Relaxed structures from a DFT study of Be on Al's site at the threading mixed (a+c) dislocation in AlN (P63mc)

They can include metastable forms and reference structures, such as a clean host or a free molecule. Learned potentials proposed many of the starting structures, and made any amorphous part.

The defect in the dipole's cell (Al335BeN336, charge -1), relaxed in r2SCAN:
672
Lattice="18.421 -18.8895 1.8583 18.7425 18.8895 -2.6399 0 0 9.9566" pbc="T T T"
N 16.703 11.744 -1.479
N 22.889 11.657 -1.547
Al 27.489 7.237 -1.387
N 19.827 11.698 -1.431
N 15.292 14.506 -1.383
Al 25.938 9.853 -1.262
N 18.458 14.419 -1.261
N 21.547 14.377 -1.288
Al 24.437 7.208 -1.07
Al 13.499 9.948 -1.149
Al 26.079 4.578 -1.024
Al 15.113 7.206 -0.997
Al 22.874 9.872 -0.997
Al 24.457 12.52 -1.019
N 17.294 17.15 -0.989
N 20.377 17.097 -0.99
Al 18.261 7.215 -0.882
Al 21.37 7.202 -0.905
Al 16.654 9.924 -0.944
Al 19.786 9.897 -0.893
Al 15.135 12.663 -0.944
Al 27.886 2.037 -0.762
Al 16.838 4.515 -0.792
Al 19.964 4.518 -0.762
Al 23.044 4.519 -0.831
Al 18.295 12.603 -0.804
Al 21.401 12.571 -0.827
Al 34.472 0.997 -0.678
Al 31.377 1.293 -0.725
Al 24.849 1.851 -0.66
Al 18.686 1.818 -0.57
Al 21.774 1.819 -0.591
Al 16.943 15.337 -0.62
Al 20.056 15.286 -0.589
Al 29.579 -0.487 -0.526
Al 23.597 -0.879 -0.37
Al 26.67 -0.802 -0.379
N 31.856 4.753 -0.314
Al 18.887 18.014 -0.296
Al 33.361 3.752 -0.209
Al 25.463 -3.562 -0.097
Al 9.435 0.451 -0.071
N 30.385 -4.286 -0.022
Al 6.543 0.776 0.05
Al 3.481 0.868 0.049
N 7.094 4.415 -0.017
Al 28.652 -3.452 0.119
Al 27.194 -6.241 0.194
Al 13.18 -3.686 0.241
N 28.951 4.675 0.345
N 8.838 7.102 0.306
Al 5.424 3.537 0.381
Al 30.358 -6.122 0.549
N 10.374 4.271 0.483
N 27.437 7.259 0.495
N 10.41 9.92 0.464
N 8.713 -4.672 0.636
Al 8.616 3.433 0.601
N 25.896 9.883 0.623
Al 11.77 -6.382 0.715
Al 30.548 3.927 0.671
Al 7.194 6.209 0.7
N 11.967 7.118 0.658
N 7.168 -7.278 0.796
N 24.414 7.211 0.817
N 13.522 9.947 0.769
N 32.625 -1.584 0.879
N 26.059 4.559 0.859
Al 29.021 6.414 0.918
N 15.128 7.193 0.917
N 22.85 9.888 0.895
N 24.409 12.56 0.869
Al 10.257 -9.028 0.985
Al 10.27 -3.892 1.004
N 13.68 4.411 0.969
Al 10.363 6.125 1.046
N 18.271 7.208 1.022
N 21.367 7.2 0.991
N 16.664 9.926 0.964
N 19.779 9.904 1.007
N 15.154 12.674 0.966
Al 32.226 -3.399 1.081
N 27.936 1.973 1.121
N 16.858 4.495 1.116
N 19.978 4.505 1.139
N 23.049 4.507 1.062
Al 27.472 9.011 1.055
N 18.284 12.619 1.099
N 21.37 12.596 1.069
Al 8.742 -6.422 1.208
N 5.813 -4.577 1.165
N 34.5 1.026 1.226
N 31.426 1.37 1.179
N 24.873 1.823 1.238
Al 11.939 8.976 1.2
N 29.549 -0.528 1.341
N 12.502 1.61 1.334
N 15.609 1.762 1.321
N 18.706 1.8 1.333
N 21.795 1.801 1.31
Al 25.986 6.347 1.324
N 20.01 15.318 1.312
N 16.905 15.355 1.285
Al 27.647 3.766 1.426
Al 13.558 6.259 1.422
Al 24.409 8.984 1.379
Al 13.518 11.789 1.36
N 7.788 -1.972 1.498
N 20.53 -0.909 1.543
N 23.613 -0.901 1.53
N 26.673 -0.836 1.514
Al 12.163 3.438 1.546
Al 15.076 9.025 1.462
Al 22.906 11.652 1.541
N 4.716 -1.838 1.598
N 11.32 -1.33 1.638
N 14.355 -0.996 1.642
N 17.444 -0.92 1.578
Al 34.252 -0.795 1.575
Al 16.716 6.315 1.602
Al 19.842 6.311 1.641
Al 22.933 6.305 1.555
Al 18.221 9.014 1.584
Al 21.332 8.989 1.558
Al 16.689 11.73 1.59
Al 19.824 11.688 1.647
N 18.846 18.051 1.603
N 22.321 -14.387 1.702
N 19.205 -14.335 1.707
Al 7.376 -3.754 1.728
N 22.352 -3.619 1.745
Al 31.311 -0.491 1.724
Al 15.325 3.582 1.724
Al 24.626 3.633 1.655
N 33.386 3.788 1.702
Al 15.256 14.464 1.679
N 16.151 -14.256 1.843
N 19.25 -3.615 1.764
N 25.486 -3.591 1.812
N 9.411 0.483 1.792
Al 18.456 3.613 1.784
Al 21.557 3.611 1.763
Al 18.433 14.395 1.812
Al 21.532 14.357 1.795
Al 18.82 -17.973 1.919
N 20.933 -11.684 1.865
N 24.081 -11.734 1.93
N 22.552 -9.017 1.937
N 20.944 -6.316 1.883
N 24.071 -6.319 1.924
N 16.178 -3.634 1.872
N 6.553 0.815 1.94
N 3.504 0.895 1.949
Al 26.489 1.002 1.883
Al 29.599 1.436 1.9
N 17.836 -11.639 1.957
N 19.432 -8.989 1.958
N 17.846 -6.307 1.966
Al 4.382 -3.646 1.975
N 28.673 -3.473 2.018
Al 14.129 0.833 2.016
Al 17.202 0.897 1.999
Al 20.289 0.905 1.985
Al 23.383 0.918 1.95
Al 33.034 2.014 1.963
N 16.344 -8.975 2.129
N 25.698 -9.024 2.062
N 27.222 -6.258 2.105
N 13.155 -3.758 2.108
Al 17.27 17.124 2.085
Al 20.348 17.075 2.086
Al 20.721 -15.295 2.197
N 14.766 -11.59 2.238
N 14.781 -6.339 2.19
Al 19.025 -1.804 2.218
Al 22.112 -1.8 2.195
Al 25.207 -1.758 2.208
Al 28.302 -1.62 2.198
Al 11.17 0.521 2.181
Al 17.643 -15.251 2.256
Al 15.951 -1.826 2.29
Al 9.484 -1.492 2.334
Al 6.334 -1.021 2.275
Al 3.228 -0.925 2.323
N 5.45 3.572 2.289
Al 19.367 -12.581 2.435
Al 22.47 -12.616 2.418
Al 20.822 -4.507 2.386
Al 23.945 -4.494 2.411
Al 12.9 -1.969 2.401
N 30.417 3.665 2.441
Al 20.983 -9.902 2.509
N 13.267 -8.967 2.455
Al 19.408 -7.2 2.528
Al 22.511 -7.21 2.5
N 30.408 -6.132 2.472
Al 17.745 -4.508 2.46
N 8.631 3.435 2.491
Al 16.308 -12.534 2.612
Al 17.899 -9.88 2.612
Al 24.107 -9.928 2.558
Al 25.653 -7.191 2.608
N 11.716 -6.341 2.594
Al 27.124 -4.406 2.558
Al 8.185 1.591 2.648
Al 5.1 1.742 2.648
Al 2.014 1.803 2.641
N 7.225 6.227 2.61
N 11.714 -11.579 2.679
Al 16.347 -7.205 2.695
Al 14.722 -4.553 2.659
Al 27.248 -9.943 2.755
N 10.145 -3.66 2.773
Al 31.96 4.586 2.769
N 28.979 6.336 2.803
Al 14.841 -9.854 2.878
N 10.202 -8.989 2.867
Al 28.803 -7.114 2.867
N 27.429 8.974 2.938
Al 13.296 -12.458 3.038
Al 13.298 -7.21 3.016
N 32.165 -3.431 2.959
Al 7.095 4.375 3.045
N 10.42 6.126 2.969
N 8.687 -6.362 3.087
Al 11.705 -4.555 3.109
Al 30.428 -4.29 3.064
N 11.974 8.962 3.118
N 25.936 6.314 3.208
Al 11.787 -9.85 3.276
N 27.559 3.687 3.298
N 13.586 6.243 3.333
N 24.372 8.967 3.268
N 13.544 11.793 3.278
N 12.144 3.45 3.438
N 22.894 6.281 3.45
Al 8.807 7.09 3.366
N 15.094 9.021 3.373
N 22.89 11.657 3.431
Al 10.262 -7.248 3.458
N 34.22 -0.766 3.467
N 24.566 3.594 3.547
Al 29.172 4.576 3.51
N 16.713 6.301 3.508
N 19.819 6.295 3.542
N 18.219 9.012 3.487
N 21.313 8.983 3.454
Al 10.382 9.916 3.526
N 16.703 11.745 3.499
N 19.827 11.698 3.547
N 7.279 -3.667 3.595
N 31.297 -0.509 3.6
N 15.304 3.561 3.631
Al 10.42 4.298 3.569
Al 27.507 7.22 3.582
N 15.29 14.51 3.596
N 18.423 3.588 3.688
N 21.511 3.58 3.663
Al 11.949 7.129 3.718
Al 25.943 9.848 3.716
N 18.457 14.419 3.717
N 21.547 14.378 3.69
N 18.846 -17.948 3.823
Al 8.832 -4.627 3.753
N 26.428 0.951 3.785
N 29.517 1.314 3.779
N 33.016 2.054 3.849
Al 13.499 9.948 3.829
Al 7.217 -7.259 3.894
N 4.318 -3.602 3.867
N 14.103 0.799 3.912
N 17.166 0.864 3.899
N 20.245 0.873 3.886
N 23.33 0.88 3.851
Al 24.444 7.207 3.909
Al 32.627 -1.634 3.952
Al 13.658 4.453 4.03
Al 26.089 4.581 3.95
Al 15.113 7.206 3.982
Al 16.654 9.925 4.034
Al 22.876 9.872 3.981
Al 24.459 12.518 3.959
Al 15.135 12.665 4.034
N 20.375 17.1 3.989
N 17.292 17.151 3.988
N 20.747 -15.269 4.1
N 18.983 -1.836 4.118
N 22.073 -1.833 4.097
N 25.171 -1.8 4.11
N 28.257 -1.691 4.095
N 11.153 0.552 4.056
Al 23.049 4.519 4.147
Al 18.262 7.216 4.097
Al 21.373 7.202 4.073
Al 19.786 9.897 4.085
N 17.67 -15.225 4.153
N 15.91 -1.863 4.187
N 9.424 -1.381 4.237
N 6.278 -0.967 4.178
N 3.178 -0.881 4.224
Al 27.895 2.029 4.215
Al 16.839 4.515 4.186
Al 19.966 4.518 4.217
Al 18.295 12.603 4.175
Al 21.401 12.571 4.151
N 19.373 -12.557 4.332
N 22.487 -12.592 4.321
Al 5.826 -4.599 4.262
N 20.793 -4.527 4.286
N 23.927 -4.517 4.318
N 12.88 -2.024 4.281
Al 34.464 0.992 4.303
Al 31.381 1.292 4.268
Al 24.854 1.851 4.315
N 20.981 -9.891 4.409
N 19.385 -7.205 4.424
N 22.504 -7.216 4.405
N 17.703 -4.534 4.354
Al 29.582 -0.485 4.432
Al 12.503 1.674 4.404
Al 15.593 1.791 4.396
Al 18.686 1.818 4.409
Al 21.775 1.819 4.387
Al 16.943 15.338 4.358
Al 20.055 15.288 4.39
Al 17.354 -17.033 4.542
N 16.301 -12.502 4.498
N 17.881 -9.867 4.505
N 24.119 -9.922 4.466
N 25.662 -7.205 4.521
N 14.66 -4.587 4.544
N 27.119 -4.444 4.475
N 8.136 1.655 4.539
N 1.974 1.844 4.541
N 5.062 1.788 4.548
N 16.304 -7.215 4.585
Al 7.735 -2.044 4.597
Al 20.512 -0.891 4.62
Al 23.597 -0.878 4.609
Al 26.67 -0.799 4.599
N 31.86 4.669 4.63
N 27.277 -9.954 4.672
Al 4.683 -1.868 4.675
Al 11.287 -1.215 4.732
Al 14.341 -0.956 4.718
Al 17.428 -0.896 4.655
Al 18.884 18.018 4.684
Al 19.236 -14.371 4.786
Al 22.338 -14.416 4.775
N 14.802 -9.862 4.766
N 28.834 -7.135 4.786
Al 19.237 -3.598 4.842
Al 22.333 -3.599 4.819
Al 33.423 3.71 4.828
Al 16.2 -14.309 4.92
N 13.251 -12.502 4.912
Al 20.943 -11.699 4.943
N 13.241 -7.237 4.9
Al 25.464 -3.561 4.881
Al 9.435 0.451 4.907
Al 17.864 -11.661 5.043
Al 24.073 -11.747 4.998
Al 19.441 -8.991 5.039
Al 22.545 -9.016 5.011
Al 20.936 -6.304 4.96
Al 24.053 -6.303 4.997
N 11.62 -4.636 4.978
N 30.384 -4.284 4.956
Al 16.177 -3.611 4.957
Al 6.542 0.776 5.028
Al 3.48 0.868 5.029
N 7.094 4.415 4.961
Al 25.677 -9.023 5.129
Al 17.851 -6.298 5.05
Al 28.652 -3.451 5.096
N 11.742 -9.882 5.158
Al 16.369 -8.983 5.22
Al 27.195 -6.24 5.172
Al 13.18 -3.686 5.22
Al 14.821 -11.64 5.337
N 10.205 -7.282 5.338
Al 14.802 -6.325 5.285
N 8.838 7.102 5.284
Al 5.424 3.538 5.36
N 29.091 4.591 5.384
N 10.41 9.92 5.442
Al 13.314 -8.992 5.549
Al 30.358 -6.12 5.527
N 10.374 4.271 5.461
N 27.457 7.233 5.459
N 8.713 -4.672 5.615
Al 8.616 3.433 5.579
N 11.967 7.118 5.636
N 25.904 9.873 5.6
Al 11.77 -6.38 5.694
Al 7.194 6.209 5.679
N 13.522 9.947 5.747
Al 11.804 -11.637 5.787
N 7.17 -7.281 5.775
N 26.081 4.555 5.829
N 24.425 7.206 5.796
N 24.412 12.556 5.846
N 32.625 -1.576 5.859
Al 30.722 3.896 5.91
N 13.681 4.411 5.948
Al 29.044 6.374 5.882
N 15.128 7.193 5.895
N 16.664 9.925 5.942
N 22.854 9.885 5.873
N 15.154 12.674 5.944
Al 10.262 -9.029 5.966
Al 10.27 -3.89 5.985
N 23.058 4.505 6.04
Al 10.363 6.125 6.024
N 18.272 7.208 6.001
N 21.371 7.199 5.969
Al 27.481 8.991 6.027
N 19.78 9.903 5.985
N 21.371 12.594 6.048
N 5.813 -4.578 6.144
Al 32.224 -3.394 6.061
N 27.924 1.942 6.095
N 16.859 4.494 6.095
N 19.981 4.504 6.117
N 18.284 12.619 6.077
Al 8.743 -6.423 6.186
N 34.473 1.022 6.207
N 31.379 1.447 6.172
N 24.872 1.822 6.215
Al 11.939 8.976 6.179
N 29.559 -0.543 6.305
N 12.502 1.61 6.313
N 15.609 1.761 6.3
N 18.706 1.799 6.311
N 21.794 1.801 6.288
Al 26.001 6.34 6.304
Al 13.518 11.789 6.338
N 20.011 15.317 6.291
N 16.906 15.355 6.263
N 17.314 -16.993 6.441
Al 27.666 3.739 6.38
Al 13.558 6.259 6.401
Al 15.077 9.025 6.44
Al 24.414 8.98 6.357
N 7.788 -1.972 6.477
N 20.53 -0.909 6.522
N 23.614 -0.901 6.509
N 26.676 -0.839 6.495
Al 12.163 3.438 6.524
Al 22.938 6.304 6.532
Al 21.335 8.988 6.535
Al 22.908 11.65 6.519
N 4.715 -1.837 6.577
N 11.319 -1.331 6.616
N 14.354 -0.997 6.621
N 17.444 -0.92 6.556
Al 34.253 -0.792 6.56
Al 24.639 3.633 6.633
N 33.422 3.767 6.646
Al 16.717 6.315 6.58
Al 19.845 6.311 6.619
Al 18.222 9.014 6.562
Al 16.689 11.73 6.568
Al 19.825 11.688 6.625
N 18.847 18.05 6.582
N 22.322 -14.387 6.68
N 19.207 -14.335 6.682
Al 7.376 -3.754 6.707
N 19.249 -3.616 6.742
N 22.352 -3.619 6.724
Al 31.321 -0.481 6.699
Al 15.326 3.582 6.702
Al 21.561 3.611 6.741
Al 15.256 14.464 6.657
N 16.16 -14.256 6.798
N 20.933 -11.684 6.843
N 25.486 -3.593 6.789
N 9.41 0.484 6.77
Al 18.458 3.613 6.762
Al 18.433 14.394 6.79
Al 21.533 14.356 6.773
Al 18.818 -17.973 6.903
N 24.081 -11.734 6.908
N 17.833 -11.642 6.935
N 19.431 -8.99 6.936
N 22.552 -9.017 6.916
N 17.844 -6.31 6.945
N 20.943 -6.316 6.861
N 24.071 -6.319 6.903
N 16.178 -3.635 6.85
N 6.552 0.816 6.919
N 3.5 0.897 6.928
Al 23.381 0.919 6.929
Al 26.475 0.996 6.869
Al 29.543 1.348 6.87
N 25.698 -9.024 7.04
Al 4.382 -3.646 6.953
N 28.673 -3.475 6.995
Al 14.129 0.832 6.995
Al 17.202 0.896 6.978
Al 20.289 0.905 6.963
Al 33.017 2.065 6.983
N 16.339 -8.983 7.11
N 27.222 -6.258 7.083
N 13.155 -3.76 7.087
Al 17.272 17.123 7.064
Al 20.349 17.074 7.064
Al 20.722 -15.295 7.176
Al 17.65 -15.248 7.242
N 14.759 -11.615 7.222
N 14.78 -6.342 7.169
Al 19.025 -1.804 7.197
Al 22.112 -1.8 7.174
Al 25.207 -1.762 7.186
Al 28.305 -1.628 7.181
Al 11.17 0.521 7.159
Al 15.951 -1.827 7.269
Al 9.482 -1.49 7.312
Al 6.333 -1.02 7.253
Al 3.226 -0.924 7.302
N 5.45 3.572 7.267
Al 19.367 -12.581 7.414
Al 22.47 -12.616 7.396
N 13.268 -8.974 7.431
N 30.408 -6.132 7.45
Al 17.745 -4.51 7.439
Al 20.822 -4.507 7.364
Al 23.944 -4.495 7.389
Al 12.899 -1.971 7.379
Al 20.982 -9.903 7.488
Al 24.106 -9.928 7.536
Al 19.407 -7.201 7.507
Al 22.511 -7.21 7.479
Al 27.124 -4.408 7.537
N 8.631 3.435 7.469
Al 16.311 -12.543 7.6
Al 17.897 -9.883 7.592
Al 25.653 -7.192 7.586
N 11.717 -6.345 7.573
Al 14.721 -4.555 7.638
Al 8.184 1.592 7.626
Al 5.098 1.742 7.626
Al 2.008 1.806 7.619
N 7.224 6.227 7.588
N 11.739 -11.603 7.661
Al 27.248 -9.943 7.733
Al 16.344 -7.21 7.675
N 30.482 3.757 7.663
N 10.21 -9.001 7.845
Al 28.803 -7.114 7.846
N 10.146 -3.665 7.754
N 28.94 6.375 7.76
Al 14.835 -9.872 7.861
N 32.165 -3.43 7.938
N 10.419 6.126 7.947
N 27.42 8.982 7.913
Al 13.299 -12.527 8.044
Al 13.299 -7.216 7.995
Al 30.429 -4.291 8.043
Al 7.094 4.375 8.023
Be 31.716 4.785 7.985
N 8.69 -6.367 8.065
Al 11.706 -4.56 8.088
N 11.974 8.962 8.096
N 27.524 3.668 8.243
N 25.93 6.312 8.192
N 24.37 8.967 8.246
Al 11.795 -9.868 8.255
N 13.585 6.243 8.312
Al 8.807 7.09 8.345
N 13.544 11.792 8.256
Al 10.265 -7.257 8.436
N 12.144 3.45 8.416
Al 29.083 4.637 8.449
N 22.89 6.281 8.426
N 15.094 9.02 8.351
N 21.312 8.983 8.432
N 34.222 -0.766 8.451
N 24.558 3.592 8.526
Al 10.42 4.298 8.547
N 16.712 6.301 8.486
N 19.817 6.294 8.519
N 18.219 9.012 8.465
Al 10.382 9.916 8.504
N 7.28 -3.67 8.573
N 31.295 -0.506 8.566
N 15.303 3.561 8.609
N 21.508 3.579 8.64
Al 8.833 -4.631 8.731
N 18.422 3.588 8.666
Al 11.949 7.128 8.696
N 18.836 -17.944 8.804
N 4.319 -3.604 8.845
N 23.328 0.879 8.83
N 26.422 0.948 8.771
N 29.496 1.294 8.754
Al 7.221 -7.266 8.87
Al 32.625 -1.63 8.931
N 14.103 0.799 8.89
N 17.166 0.864 8.877
N 20.244 0.872 8.865
N 33.021 2.056 8.858
N 11.153 0.552 9.034
Al 13.657 4.453 9.008
N 20.745 -15.266 9.079
N 17.67 -15.214 9.136
N 18.983 -1.837 9.096
N 22.072 -1.833 9.075
N 25.17 -1.803 9.088
N 28.259 -1.696 9.076
Al 5.828 -4.602 9.24
N 15.91 -1.864 9.165
N 9.424 -1.381 9.214
N 6.279 -0.968 9.156
N 3.179 -0.882 9.202
N 19.371 -12.555 9.311
N 22.486 -12.592 9.299
N 17.703 -4.536 9.333
N 20.792 -4.528 9.265
N 23.927 -4.518 9.297
N 12.88 -2.024 9.259
N 20.98 -9.891 9.388
N 24.119 -9.922 9.444
N 19.384 -7.206 9.403
N 22.503 -7.216 9.383
Al 12.503 1.674 9.383
Al 15.593 1.791 9.374
Al 17.333 -17.021 9.514
N 16.293 -12.504 9.484
N 17.879 -9.869 9.484
N 25.662 -7.205 9.499
N 14.66 -4.588 9.523
N 27.119 -4.445 9.453
N 8.136 1.654 9.518
N 1.976 1.844 9.519
N 5.063 1.788 9.526
N 27.276 -9.954 9.65
N 16.302 -7.221 9.564
Al 7.736 -2.046 9.575
Al 17.428 -0.897 9.633
Al 20.512 -0.891 9.599
N 14.792 -9.879 9.746
Al 4.684 -1.87 9.653
Al 11.287 -1.215 9.711
Al 14.341 -0.956 9.696
Al 19.231 -14.369 9.767
Al 22.337 -14.416 9.754
N 28.834 -7.136 9.764
Al 19.236 -3.6 9.82
Al 22.333 -3.6 9.797
Al 16.161 -14.312 9.91
N 13.212 -12.56 9.92
Al 20.941 -11.698 9.921
N 13.241 -7.24 9.879
Al 20.935 -6.305 9.938
Al 16.177 -3.611 9.935
Al 17.856 -11.663 10.022
Al 24.073 -11.747 9.976
Al 19.438 -8.992 10.017
Al 22.545 -9.016 9.99
Al 17.849 -6.302 10.028
Al 24.053 -6.304 9.975
N 11.622 -4.638 9.956
N 11.738 -9.879 10.135
Al 25.677 -9.023 10.107
Al 16.36 -8.994 10.196
Al 14.784 -11.674 10.312
N 10.204 -7.281 10.316
Al 14.801 -6.327 10.263
Al 13.311 -8.998 10.527
Al 11.785 -11.639 10.753
N 17.318 -16.992 11.414
